Calculated properties

At the GGA-PBEsol level, a neutral missing fluorine atom (site 3 of 3) in GaTiF5 (C2/c, no. 15) (28 atoms per supercell) shows a total magnetization of the cell of 1 μB and a highest spin moment of any atom of 0.253 μB.